Simulation summary

Cl6 Cr1 Rb1 V1 (space group P-31m); PET-OMat-S (machine-learned potential); shear sound speed (polycrystalline): 1.750 km s⁻¹; ΘD (elastic): 189.9 K
In2 Ni3 Pd2 (space group C2/m); MACE-MPA-0 (machine-learned potential); heat of formation: -0.17 eV/atom